{"formula": "cesium tellurium chloride (111) on top of cadmium chloride (0001)", "xc": "r2SCAN+rVV10 with HSE06 band edges", "valence-band edge of Cs2TeCl6 above that of CdCl2 [eV]": 2.18, "conduction-band edge of Cs2TeCl6 above that of CdCl2 [eV]": 0.51}